crystal & symmetry & method & mean atomic volume [Å^3/atom] \\
\hline
Ca$_{2}$Rh$_{3}$P & R-3m, no. 166 & HSE06 & 16.6 \\